Computed values

| Crystal | Space group | Case | Theory | Remark | ¹⁷⁷Hf isotropic hyperfine parameter a_iso [MHz] | Dipolar ¹⁷⁷Hf hyperfine coupling constant T (A∥ = a_iso + 2T) [MHz] |
|---|---|---|---|---|---|---|
| hafnium dioxide | Pca2_1 | interstitial hydrogen atom next to an interstitial hydrogen atom, charge +1, spin 1/2, about C1 symmetry, nucleus: Hf with 7 O at 2.05 to 2.22 Å, 4.63 Å from the atom with the most spin | PBEsol on HSE06 geometries | hardly checked against measurements for such a metal; this charge is never the stable one; the electron may be partly the host's own; the orbital term is left out, and may be large; the isotropic part lacks core polarization | 38.1 | 1.02 |